First-principles data

1. N substituting for O near the a-Al2O3/a-In3GaZn2O8 interface, 0.1 Å into the amorphous In3GaZn2O8 from interface 1, at a site bonded to 1 Al + 1 Ga + 1 In: r²SCAN (remark: one site in one model; one charge is only metastable; the glass itself may hold the carrier; includes a wider rearrangement of the stack; not converged with the cell's size; its depth differs with its charge; the same calculation in HSE06 missed its lab check) +2/+1 trap level above the valence band edge of amorphous In3GaZn2O8 1.44 eV
2. Zn on Hf's site near the interface of amorphous HfO2 on amorphous In3GaZn2O8, 5.4 Å into the amorphous HfO2 from interface 1, at a site bonded to 6 O: HSE06 (remark: one site in one model; involves a charge at which the stack's own anions bond to each other; this method missed its lab check) 0/-2 trap level above the valence band edge of amorphous In3GaZn2O8 1.25 eV, Ec − E(0/-2), amorphous In3GaZn2O8 1.01 eV, 0/-2 trap level above the valence band edge of amorphous HfO2 1.72 eV, Ec − E(0/-2), amorphous HfO2 3.83 eV